Relaxed structures from a DFT study of a proton bound to O at the head-to-tail 90° domain wall on (101) in tetragonal PbTiO3

They can include metastable forms and reference structures, such as a clean host or a free molecule. Learned potentials proposed many of the starting structures, and made any amorphous part.

The defect with the wall at one place (HO156Pb52Ti52, charge +1), relaxed in r2SCAN+rVV10:
261
Lattice="5.7218 7.7498 0 -5.7218 7.7498 0 3.3436 -0.0001 37.0891" pbc="T T T"
O -4.196 5.808 0.415
O 1.526 5.808 0.416
O -4.196 9.683 0.416
O 1.526 9.682 0.416
O -1.326 1.933 0.474
O -1.326 5.808 0.475
O -1.326 9.682 0.474
O -1.326 13.557 0.474
O 0.125 3.87 1.84
O 0.125 7.745 1.84
O 5.847 7.745 1.84
O 0.125 11.62 1.84
Ti -0.063 1.933 2.093
Ti -0.063 5.808 2.093
Ti -0.063 9.683 2.092
Ti -0.063 13.557 2.092
Pb 2.701 3.871 2.218
Pb -3.021 7.746 2.218
Pb 2.7 7.745 2.218
Pb 2.701 11.62 2.218
O 1.476 1.933 3.273
O -1.385 5.808 3.289
O 1.475 5.808 3.274
O 4.338 5.808 3.288
O -1.384 9.683 3.288
O 1.476 9.682 3.272
O 4.338 9.683 3.289
O 1.476 13.558 3.272
O 2.794 3.87 4.69
O -2.928 7.745 4.69
O 2.794 7.745 4.691
O 2.794 11.62 4.69
Ti -3.181 5.808 4.949
Ti -3.183 9.683 4.95
Ti 2.539 9.682 4.949
Ti 2.54 5.807 4.95
Pb -0.439 3.87 5.054
Pb -0.439 7.745 5.053
Pb 5.283 7.745 5.051
Pb -0.439 11.62 5.051
O 1.234 1.933 6.135
O -1.619 5.807 6.127
O 1.235 5.808 6.138
O 4.103 5.807 6.126
O -1.62 9.683 6.127
O 1.234 9.682 6.134
O 4.102 9.683 6.127
O 1.234 13.558 6.133
O -0.315 3.87 7.556
O -0.315 7.745 7.553
O 5.408 7.745 7.551
O -0.312 11.62 7.552
Ti -0.58 1.931 7.801
Ti -0.578 5.808 7.802
Ti -0.579 9.683 7.8
Ti -0.577 13.557 7.799
Pb 2.159 3.873 7.912
Pb -3.562 7.747 7.905
Pb 2.16 7.738 7.91
Pb 2.16 11.62 7.903
O 0.993 1.932 8.98
O -1.882 5.809 8.992
O 0.992 5.809 8.985
O 3.843 5.807 8.991
O -1.881 9.685 8.992
O 0.995 9.681 8.977
O 3.839 9.68 8.992
O 0.999 13.559 8.974
O 2.286 3.871 10.41
O -3.425 7.746 10.406
O 2.293 7.742 10.411
O 2.297 11.619 10.403
Ti 2.04 9.68 10.644
Ti 2.046 13.557 10.646
Ti 2.034 1.932 10.652
Pb -0.947 3.867 10.737
Ti 2.032 5.806 10.668
Pb -0.952 7.75 10.746
Pb -0.956 11.624 10.75
Pb 4.767 7.733 10.753
O 0.726 1.926 11.845
O -2.107 5.805 11.826
O 3.604 5.803 11.83
O -2.119 9.683 11.838
O 0.734 9.688 11.842
O 3.609 9.69 11.831
O 0.73 13.553 11.833
O 0.714 5.812 11.857
O -0.786 3.875 13.24
O -0.803 7.742 13.245
O -0.795 11.612 13.245
O 4.912 7.749 13.25
Ti -0.966 5.801 13.475
Ti 4.728 5.803 13.513
Ti -1.021 9.671 13.503
Ti 4.713 9.697 13.488
Pb 1.693 11.597 13.527
Pb 1.755 3.845 13.599
Pb 1.731 7.747 13.58
Pb -4.027 7.751 13.565
O 0.542 13.56 14.63
O 0.533 1.926 14.661
O -2.346 5.787 14.689
O 0.526 5.819 14.659
O 3.38 5.803 14.709
O -2.345 9.699 14.708
O 0.535 9.675 14.665
O 3.383 9.688 14.702
O 1.875 3.868 16.064
O -3.798 7.727 16.082
O 1.933 7.748 16.057
O 1.839 11.637 16.092
Ti 2.111 13.516 16.177
Ti 1.904 1.868 16.332
Ti 1.91 5.779 16.329
Pb 4.488 7.821 16.319
Ti 1.867 9.718 16.316
Pb -1.042 11.595 16.426
Pb -0.837 3.818 16.461
Pb -0.896 7.751 16.466
O 0.455 1.928 17.515
O -2.349 5.786 17.461
O 0.46 5.817 17.515
O 3.326 5.796 17.484
O -2.393 9.713 17.486
O 0.441 9.662 17.507
O 3.308 9.68 17.469
H 6.388 6.866 17.64
O 0.533 13.659 17.552
O -0.912 3.86 18.903
O 4.789 7.728 18.895
O -0.927 7.751 18.913
O -0.884 11.642 18.872
Ti -0.699 5.79 19.181
Ti 5.021 9.643 19.18
Ti -0.695 9.701 19.182
Pb 2.22 3.841 19.32
Ti 4.957 5.796 19.253
Pb 2.238 7.761 19.32
Pb 2.283 11.632 19.299
Pb -3.377 7.774 19.38
O -2.256 5.803 20.346
O 3.463 9.68 20.341
O 0.613 1.922 20.36
O 0.607 5.797 20.364
O 3.444 5.794 20.368
O -2.245 9.702 20.353
O 0.618 9.689 20.354
O 0.572 13.558 20.405
O 2.147 3.867 21.78
O -3.543 7.75 21.778
O 2.151 7.742 21.769
O 2.16 11.62 21.773
Ti 2.397 1.943 22.08
Ti 2.381 5.806 22.076
Ti 2.4 9.682 22.051
Ti 2.396 13.548 22.063
Pb -0.364 3.863 22.19
Pb -0.353 7.747 22.196
Pb 5.375 7.74 22.193
Pb -0.344 11.621 22.197
O 0.848 1.927 23.23
O -2.006 5.798 23.225
O 0.835 5.808 23.226
O 3.708 5.808 23.23
O -2.005 9.69 23.239
O 0.845 9.68 23.22
O 3.715 9.681 23.22
O 0.851 13.561 23.234
O -0.459 3.867 24.647
O -0.462 7.744 24.647
O 5.261 7.744 24.654
O -0.454 11.622 24.653
Ti -0.218 5.805 24.933
Ti 5.51 5.808 24.936
Ti -0.213 9.682 24.928
Ti 5.509 9.681 24.934
Pb 2.762 3.872 25.065
Pb -2.962 7.744 25.062
Pb 2.76 7.746 25.059
Pb 2.757 11.616 25.059
O 1.1 1.932 26.103
O -1.775 5.805 26.092
O 1.098 5.807 26.099
O 3.949 5.807 26.095
O -1.771 9.683 26.094
O 1.101 9.68 26.097
O 3.948 9.683 26.092
O 1.101 13.559 26.106
O 2.647 3.87 27.52
O -3.073 7.745 27.518
O 2.647 7.745 27.518
O 2.646 11.619 27.518
Ti 2.895 1.932 27.795
Ti 2.895 5.808 27.796
Ti 2.893 9.682 27.795
Ti 2.892 13.556 27.795
Pb 0.147 3.87 27.922
Pb 0.147 7.744 27.921
Pb 5.869 7.745 27.923
Pb 0.146 11.619 27.921
O 1.334 1.932 28.96
O -1.516 5.806 28.966
O 1.333 5.808 28.96
O 4.207 5.808 28.968
O -1.515 9.682 28.968
O 1.333 9.681 28.959
O 4.207 9.682 28.966
O 1.333 13.557 28.961
O 0.029 3.87 30.384
O 0.028 7.744 30.384
O 5.751 7.745 30.385
O 0.029 11.62 30.384
Ti 0.277 5.807 30.657
Ti 5.998 5.807 30.657
Ti 0.276 9.682 30.657
Ti 5.999 9.682 30.657
Pb 3.255 3.87 30.778
Pb -2.467 7.744 30.777
Pb 3.255 7.745 30.778
Pb 3.255 11.62 30.777
O 1.59 1.933 31.831
O -1.287 5.807 31.823
O 1.589 5.807 31.831
O 4.435 5.807 31.824
O -1.287 9.682 31.823
O 1.589 9.682 31.83
O 4.435 9.682 31.823
O 1.589 13.557 31.831
O 3.127 3.87 33.247
O -2.595 7.745 33.247
O 3.127 7.745 33.247
O 3.127 11.62 33.247
Ti 3.366 1.932 33.515
Ti 3.366 5.807 33.515
Ti 3.366 9.682 33.515
Ti 3.365 13.557 33.515
Pb 0.63 3.87 33.627
Pb 0.63 7.745 33.627
Pb 6.351 7.745 33.627
Pb 0.629 11.62 33.627
O 1.805 1.932 34.68
O -1.04 5.807 34.696
O 1.805 5.808 34.68
O 4.682 5.808 34.697
O -1.04 9.682 34.697
O 1.805 9.682 34.68
O 4.682 9.683 34.697
O 1.805 13.557 34.68
O 0.48 3.87 36.09
O 0.48 7.745 36.09
O 6.202 7.745 36.09
O 0.48 11.62 36.09
Ti 0.659 5.807 36.368
Ti 6.381 5.808 36.368
Ti 0.659 9.682 36.368
Ti 6.381 9.682 36.368
Pb 3.639 3.87 36.451
Pb -2.082 7.745 36.451
Pb 3.639 7.745 36.451
Pb 3.639 11.62 36.451

The defect with the wall at one place (HO156Pb52Ti52, charge +1), relaxed in r2SCAN+rVV10:
261
Lattice="5.7218 7.7498 0 -5.7218 7.7498 0 2.8701 -0.0001 37.0891" pbc="T T T"
O 1.315 1.933 0.41
O 1.315 5.808 0.411
O 1.315 9.682 0.41
O 1.315 13.558 0.41
O -1.537 5.808 0.469
O 4.185 5.807 0.469
O -1.536 9.683 0.469
O 4.185 9.683 0.469
O -0.084 3.87 1.835
O -0.084 7.745 1.835
O 5.638 7.745 1.835
O -0.084 11.62 1.835
Ti -0.272 1.933 2.088
Ti -0.272 5.807 2.088
Ti -0.272 9.682 2.088
Ti -0.272 13.557 2.088
Pb 2.492 3.869 2.213
Pb -3.23 7.744 2.214
Pb 2.492 7.745 2.213
Pb 2.492 11.62 2.214
O 1.267 1.933 3.268
O -1.593 5.807 3.284
O 1.267 5.807 3.268
O 4.128 5.807 3.284
O -1.593 9.682 3.284
O 1.267 9.683 3.268
O 4.129 9.683 3.284
O 1.267 13.557 3.268
O 2.588 3.87 4.685
O -3.134 7.744 4.685
O 2.588 7.745 4.685
O 2.588 11.62 4.686
Ti -3.387 5.807 4.946
Ti 2.336 5.807 4.944
Ti -3.387 9.682 4.945
Ti 2.335 9.682 4.944
Pb 5.079 7.746 5.049
Pb -0.643 11.618 5.048
Pb -0.644 3.871 5.051
Pb -0.644 7.743 5.05
O 1.03 1.933 6.131
O -1.825 5.807 6.126
O 1.032 5.807 6.133
O 3.899 5.807 6.122
O -1.824 9.681 6.123
O 1.03 9.681 6.13
O 3.898 9.683 6.123
O 1.028 13.557 6.13
O -0.514 7.743 7.55
O 5.207 7.745 7.548
O -0.514 11.618 7.547
O -0.516 3.87 7.55
Ti -0.781 1.932 7.796
Ti -0.779 5.807 7.8
Ti -0.78 9.681 7.796
Ti -0.777 13.556 7.793
Pb 1.961 3.872 7.907
Pb -3.76 7.747 7.907
Pb 1.962 7.738 7.905
Pb 1.962 11.617 7.904
O 0.793 1.932 8.976
O -2.077 5.807 8.996
O 0.794 5.807 8.979
O 3.646 5.806 8.985
O -2.08 9.68 8.989
O 0.795 9.681 8.975
O 3.641 9.682 8.988
O 0.798 13.556 8.972
O 2.097 3.869 10.405
O -3.624 7.744 10.405
O 2.1 7.743 10.404
O 2.101 11.619 10.405
Ti 1.832 1.934 10.647
Ti 1.838 9.676 10.64
Ti 1.837 13.556 10.644
Ti 1.833 5.805 10.658
Pb 4.571 7.737 10.748
Pb -1.155 11.62 10.748
Pb -1.148 3.873 10.754
Pb -1.153 7.742 10.759
O 0.531 1.935 11.842
O -2.315 5.806 11.845
O 3.412 5.805 11.823
O -2.317 9.675 11.833
O 0.539 9.678 11.841
O 3.41 9.688 11.827
O 0.528 13.551 11.827
O 0.529 5.811 11.85
O 4.718 7.75 13.248
O -1.003 11.609 13.246
O -1.013 3.879 13.26
O -1.017 7.733 13.266
Ti -1.267 5.801 13.515
Ti 4.483 5.804 13.499
Ti -1.275 9.676 13.504
Ti 4.46 9.688 13.492
Pb 1.446 11.572 13.539
Pb 1.477 3.872 13.62
Pb 1.456 7.728 13.599
Pb -4.269 7.775 13.572
O 0.337 13.552 14.635
O 0.308 1.933 14.68
O -2.608 5.795 14.721
O 0.292 5.806 14.687
O 3.164 5.809 14.686
O -2.575 9.689 14.698
O 0.306 9.677 14.684
O 3.153 9.674 14.689
O 1.622 3.869 16.096
O -4.088 7.73 16.104
O 1.621 7.745 16.095
O 1.598 11.625 16.11
Ti 1.66 13.519 16.179
Pb 4.025 7.782 16.35
Ti 1.425 1.9 16.362
Pb 4.119 3.892 16.441
Ti 1.41 5.789 16.38
Ti 1.398 9.695 16.36
Pb -1.464 3.786 16.492
Pb -1.504 7.802 16.485
O 0.087 1.937 17.547
O -2.715 5.789 17.479
O 2.954 5.801 17.514
O -2.752 9.689 17.512
O 2.961 9.68 17.496
O 0.151 13.593 17.528
O 0.084 5.803 17.572
O 0.076 9.666 17.561
H 5.901 6.799 17.681
O -1.381 3.857 18.92
O -1.412 7.749 18.927
O 4.347 7.721 18.891
O -1.372 11.63 18.907
Ti -1.385 5.792 19.189
Ti 4.28 5.803 19.245
Ti 4.328 9.632 19.197
Ti -1.373 9.717 19.194
Pb 1.394 3.856 19.33
Pb 1.431 7.757 19.331
Pb 1.46 11.665 19.325
Pb -4.102 7.829 19.419
O 0.036 9.688 20.349
O 2.887 1.934 20.382
O 0.021 5.801 20.355
O 2.86 5.812 20.397
O 5.722 5.787 20.371
O 2.886 9.655 20.371
O 5.756 9.676 20.351
O 2.872 13.556 20.362
O 1.495 3.871 21.774
O 1.482 7.743 21.77
O 7.24 7.751 21.777
O 1.51 11.618 21.758
Ti 1.707 9.68 22.047
Ti 1.705 1.958 22.082
Ti 1.694 5.811 22.07
Ti 1.702 13.55 22.057
Pb -1.075 3.868 22.186
Pb -1.054 7.75 22.188
Pb 4.678 7.744 22.179
Pb -1.048 11.628 22.187
O 3.032 1.947 23.242
O 0.156 5.806 23.221
O 3.025 5.812 23.231
O 5.894 5.807 23.222
O 0.166 9.687 23.215
O 3.029 9.68 23.219
O 5.89 9.68 23.224
O 3.03 13.547 23.22
O 4.578 3.875 24.644
O -1.149 7.746 24.636
O 4.577 7.746 24.639
O 4.573 11.618 24.637
Ti -0.91 5.807 24.924
Ti 4.815 5.811 24.928
Ti -0.907 9.686 24.92
Ti 4.814 9.682 24.928
Pb 2.068 3.875 25.059
Pb -3.655 7.746 25.055
Pb 2.066 7.748 25.051
Pb 2.062 11.618 25.053
O 3.262 1.934 26.089
O 0.407 5.808 26.091
O 3.261 5.811 26.089
O 6.131 5.811 26.095
O 0.409 9.682 26.088
O 3.259 9.681 26.086
O 6.13 9.683 26.095
O 3.258 13.558 26.084
O 1.958 3.872 27.513
O 1.955 7.746 27.511
O 7.68 7.746 27.511
O 1.956 11.62 27.509
Ti 2.205 1.934 27.79
Ti 2.204 5.81 27.791
Ti 2.203 9.683 27.789
Ti 2.202 13.558 27.788
Pb -0.543 3.871 27.916
Pb -0.544 7.746 27.913
Pb 5.179 7.746 27.916
Pb -0.544 11.62 27.915
O 3.517 1.934 28.961
O 0.643 5.808 28.952
O 3.517 5.809 28.962
O 6.365 5.808 28.953
O 0.642 9.684 28.951
O 3.516 9.683 28.959
O 6.365 9.683 28.953
O 3.516 13.557 28.959
O 5.062 3.871 30.377
O -0.66 7.745 30.376
O 5.062 7.746 30.378
O 5.062 11.62 30.377
Ti -0.412 5.808 30.651
Ti 5.309 5.808 30.651
Ti -0.413 9.683 30.65
Ti 5.31 9.683 30.651
Pb 2.565 3.87 30.772
Pb -3.156 7.745 30.772
Pb 2.565 7.746 30.772
Pb 2.565 11.62 30.772
O 3.747 1.933 31.817
O 0.901 5.808 31.824
O 3.747 5.808 31.817
O 6.623 5.807 31.823
O 0.901 9.683 31.823
O 3.747 9.683 31.816
O 6.623 9.683 31.824
O 3.747 13.558 31.816
O 2.441 3.871 33.241
O 2.44 7.745 33.24
O 8.162 7.745 33.24
O 2.44 11.62 33.24
Ti 2.679 1.933 33.51
Ti 2.679 5.808 33.51
Ti 2.679 9.683 33.51
Ti 2.679 13.558 33.509
Pb -0.058 3.87 33.622
Pb -0.058 7.745 33.621
Pb 5.664 7.745 33.621
Pb -0.058 11.62 33.621
O 3.995 1.933 34.69
O 1.119 5.808 34.674
O 3.996 5.808 34.69
O 6.841 5.807 34.673
O 1.119 9.683 34.673
O 3.996 9.683 34.69
O 6.841 9.683 34.674
O 3.996 13.558 34.69
O 5.518 3.87 36.084
O -0.204 7.745 36.084
O 5.518 7.745 36.084
O 5.518 11.62 36.084
Pb 2.953 3.869 36.446
Ti -0.026 5.807 36.364
Ti 5.696 5.807 36.363
Pb -2.769 7.744 36.446
Pb 2.953 7.744 36.446
Ti -0.026 9.682 36.363
Ti 5.696 9.682 36.364
Pb 2.953 11.62 36.446

The defect with the wall at one place (HO156Pb52Ti52, charge +1), relaxed in r2SCAN+rVV10:
261
Lattice="5.7218 7.7498 0 -5.7218 7.7498 0 2.6089 -0.0001 37.0891" pbc="T T T"
O 1.312 1.937 0.408
O 1.312 5.812 0.408
O 1.312 9.686 0.408
O 1.312 13.562 0.408
O -1.539 5.812 0.466
O 4.182 5.812 0.465
O -1.539 9.687 0.466
O 4.182 9.687 0.465
O -0.087 3.874 1.831
O -0.087 7.749 1.831
O 5.634 7.749 1.831
O -0.087 11.624 1.831
Ti -0.276 1.937 2.085
Ti -0.276 5.812 2.086
Ti -0.276 9.686 2.085
Ti -0.276 13.562 2.086
Pb 2.488 3.874 2.211
Pb -3.234 7.749 2.211
Pb 2.488 7.75 2.211
Pb 2.488 11.624 2.211
O 1.264 1.937 3.265
O -1.597 5.812 3.281
O 1.264 5.812 3.265
O 4.125 5.811 3.28
O -1.597 9.686 3.281
O 1.264 9.687 3.265
O 4.125 9.687 3.28
O 1.264 13.561 3.265
O 2.585 3.874 4.682
O -3.138 7.749 4.682
O 2.585 7.749 4.681
O 2.584 11.624 4.682
Ti -3.39 5.811 4.942
Ti 2.333 5.811 4.94
Ti -3.39 9.687 4.941
Ti 2.332 9.686 4.941
Pb -0.646 3.875 5.047
Pb -0.646 7.748 5.047
Pb 5.077 7.75 5.046
Pb -0.645 11.623 5.046
O 1.027 1.937 6.127
O -1.828 5.811 6.122
O 1.028 5.811 6.128
O 3.895 5.811 6.119
O -1.827 9.686 6.12
O 1.027 9.685 6.126
O 3.895 9.687 6.12
O 1.026 13.561 6.127
O -0.517 3.874 7.545
O -0.517 7.748 7.545
O 5.206 7.749 7.543
O -0.516 11.623 7.543
Ti -0.781 1.937 7.792
Ti -0.782 5.811 7.796
Ti -0.782 9.685 7.792
Ti -0.778 13.561 7.789
Pb 1.961 3.878 7.9
Pb -3.76 7.749 7.902
Pb 1.961 7.744 7.9
Pb 1.962 11.623 7.902
O 0.794 1.937 8.969
O -2.079 5.811 8.991
O 0.793 5.811 8.973
O 3.645 5.811 8.982
O -2.081 9.686 8.985
O 0.794 9.685 8.969
O 3.641 9.686 8.985
O 0.796 13.561 8.969
O 2.1 3.876 10.397
O -3.622 7.749 10.4
O 2.1 7.746 10.397
O 2.1 11.622 10.4
Ti 1.838 1.941 10.635
Ti 1.832 5.811 10.649
Ti 1.838 9.68 10.635
Ti 1.836 13.561 10.64
Pb 4.574 7.745 10.745
Pb -1.147 11.627 10.745
Pb -1.146 3.875 10.756
Pb -1.146 7.746 10.757
O 0.538 1.941 11.832
O -2.314 5.81 11.839
O 0.529 5.81 11.841
O 3.409 5.811 11.824
O -2.314 9.683 11.825
O 0.537 9.681 11.832
O 3.408 9.688 11.825
O 0.532 13.56 11.827
O 4.728 7.751 13.24
O -0.995 11.62 13.241
O -1.016 3.883 13.258
O -1.016 7.738 13.258
Ti -1.271 5.811 13.506
Ti 4.469 5.811 13.492
Pb -4.255 7.803 13.542
Ti -1.268 9.686 13.493
Ti 4.454 9.686 13.493
Pb 1.466 11.569 13.543
Pb 1.478 3.887 13.61
Pb 1.478 7.735 13.61
O 0.314 1.942 14.665
O -2.601 5.81 14.716
O 0.299 5.81 14.677
O 3.165 5.811 14.684
O -2.564 9.703 14.688
O 0.314 9.679 14.665
O 3.157 9.667 14.688
O 0.323 13.56 14.663
O -4.064 7.754 16.049
O 1.658 11.617 16.049
O 1.618 3.873 16.101
O 1.618 7.748 16.1
Ti 1.599 13.561 16.147
Ti 1.394 1.929 16.335
Ti 1.394 9.693 16.335
Ti 1.379 5.811 16.36
Pb -1.544 3.814 16.482
Pb 4.12 7.742 16.463
Pb -1.544 7.809 16.482
Pb -1.601 11.63 16.463
O 0.087 13.56 17.424
O 0.071 1.921 17.526
O -2.794 5.81 17.508
O 0.06 5.811 17.544
O 2.935 5.811 17.535
O -2.776 9.672 17.523
O 0.071 9.7 17.526
O 2.946 9.698 17.523
H 0.472 13.556 18.314
O -1.468 3.868 18.932
O 4.218 7.747 18.935
O -1.468 7.753 18.932
O -1.504 11.624 18.934
Ti -1.654 5.811 19.209
Ti -1.647 9.719 19.212
Ti 4.075 9.652 19.213
Pb 1.071 3.899 19.312
Ti 4.015 5.81 19.251
Pb 1.071 7.722 19.312
Pb 6.917 7.911 19.369
Pb 1.197 11.458 19.371
O 5.607 5.81 20.24
O -0.141 5.811 20.348
O -0.128 9.688 20.345
O 5.594 9.682 20.346
O 2.705 1.924 20.405
O 2.706 9.697 20.405
O 2.72 13.56 20.405
O 2.695 5.81 20.454
O 1.255 3.873 21.791
O 1.255 7.747 21.791
O 6.982 7.755 21.767
O 1.26 11.615 21.768
Ti 1.438 13.56 22.02
Ti 1.433 1.96 22.078
Ti 1.429 5.81 22.078
Ti 1.433 9.66 22.079
Pb 4.403 3.871 22.192
Pb -1.347 7.74 22.194
Pb 4.403 7.75 22.192
Pb 4.375 11.631 22.194
O 2.773 1.94 23.24
O -0.112 5.811 23.222
O 5.612 5.81 23.182
O -0.094 9.688 23.225
O 2.773 9.681 23.241
O 5.628 9.682 23.225
O 2.753 13.56 23.213
O 2.755 5.81 23.256
O 4.313 3.873 24.632
O -1.415 7.747 24.636
O 4.313 7.748 24.632
O 4.307 11.624 24.635
Ti -1.175 5.811 24.93
Ti 4.542 5.811 24.913
Ti -1.18 9.684 24.927
Ti 4.542 9.687 24.927
Pb -3.929 7.745 25.046
Pb 1.793 11.627 25.046
Pb 1.8 3.876 25.053
Pb 1.8 7.746 25.053
O 2.996 1.938 26.089
O 0.144 5.811 26.092
O 3.003 5.81 26.092
O 5.868 5.811 26.07
O 0.14 9.685 26.091
O 2.995 9.684 26.089
O 5.862 9.687 26.091
O 2.993 13.561 26.083
O 1.691 3.874 27.514
O 1.691 7.748 27.514
O 7.411 7.748 27.506
O 1.689 11.624 27.506
Ti 1.937 1.935 27.788
Ti 1.939 5.811 27.791
Ti 1.937 9.687 27.788
Ti 1.937 13.561 27.787
Pb -0.809 3.873 27.916
Pb -0.809 7.75 27.916
Pb 4.912 7.749 27.912
Pb -0.81 11.623 27.912
O 6.097 5.811 28.945
O 0.376 9.687 28.95
O 6.097 9.685 28.95
O 3.249 1.934 28.959
O 0.377 5.811 28.951
O 3.25 5.811 28.963
O 3.249 9.688 28.959
O 3.249 13.561 28.958
O 4.796 3.874 30.374
O -0.925 7.749 30.376
O 4.796 7.749 30.374
O 4.797 11.624 30.376
Ti -0.677 5.811 30.65
Ti 5.043 5.811 30.648
Ti -0.678 9.687 30.649
Ti 5.044 9.686 30.649
Pb 2.3 3.874 30.77
Pb -3.422 7.749 30.77
Pb 2.3 7.749 30.77
Pb 2.3 11.624 30.77
O 3.482 1.937 31.815
O 0.637 5.811 31.822
O 3.482 5.811 31.815
O 6.358 5.811 31.818
O 0.636 9.687 31.821
O 3.482 9.686 31.815
O 6.358 9.686 31.821
O 3.482 13.561 31.814
O 2.176 3.874 33.239
O 2.176 7.749 33.239
O 7.898 7.749 33.238
O 2.176 11.624 33.238
Ti 2.415 1.936 33.508
Ti 2.414 5.811 33.508
Ti 2.414 9.687 33.508
Ti 2.415 13.561 33.508
Pb -0.322 3.874 33.62
Pb -0.322 7.749 33.62
Pb 5.399 7.749 33.619
Pb -0.322 11.624 33.619
O 3.732 1.937 34.688
O 0.855 5.812 34.671
O 3.732 5.812 34.688
O 6.576 5.811 34.67
O 0.855 9.687 34.671
O 3.732 9.687 34.688
O 6.577 9.686 34.671
O 3.732 13.561 34.688
O 5.254 3.874 36.081
O -0.468 7.749 36.081
O 5.254 7.749 36.081
O 5.254 11.624 36.081
Pb 2.687 3.874 36.444
Ti -0.291 5.812 36.361
Ti 5.431 5.811 36.361
Pb -3.034 7.749 36.444
Pb 2.688 7.749 36.444
Ti -0.291 9.687 36.361
Ti 5.431 9.686 36.361
Pb 2.687 11.624 36.444
